DFT results

Crystal	Symmetry	Theory	Result
Li2InBiCl6	R-3, #148	PBEsol	E_form -1.32 eV/atom
LiNbRhTl	F-43m, #216	BLYP	minimum optical phonon frequency ω_min at the Γ point (imaginary modes negative) 132.7 cm-1